Calculated properties

compound	system	functional	remark	Gibbs energy rise at 25 °C (between the two points that set ωB97M-V's barrier) [kJ/mol]
aqueous cleavage of the Si-O bond of Si(OH)3-OH by HO2⁻ (keeping its O-O bond)	extra explicit waters: 3, etchant: 1 M, mechanism: associative	B3LYP-D4/C-PCM	this method missed its lab check	72.6
aqueous oxidation of the Si-Si bond of SiH3-SiH3 (a cluster model of silicon) by H2O2 with HF	concerted oxidation pathway, 3 extra explicit waters, 1 mol L⁻¹ pre-associated etchant	B3LYP-D4/C-PCM	this method missed its lab check	124.8
aqueous cleavage of the Ga-O bond of [Ga(OH)3-OSi(OH)3]⁻ (a cluster model of a silicate of Ga) by water	hydrolyzed in pure water, 3 more waters included explicitly	B3LYP-D4/C-PCM	this method missed its lab check; the metal has fewer neighbors than in many solids, so may react far more easily than its film; the metal may hold too few waters; ωB97M-V's barriers on metals are below measured ones; forms with a further bridge, which can be much lower, were left out	72.7
the aqueous cleavage of the Ga-O bond of Ga(OH)2(H2O)-OZn(OH)(H2O)2 (a cluster model of an oxide of In, Ga, Zn or Sn, such as IGZO or ITO) by acid hydrolysis with H3O⁺	3 further explicit waters, etchant at 1 mol/L, hydrolysis	B3LYP-D4/C-PCM	this method missed its lab check; the metal has fewer neighbors than in many solids, so may react far more easily than its film; the metal may hold too few waters; ωB97M-V's barriers on metals are below measured ones; forms with a further bridge, which can be much lower, were left out	67.3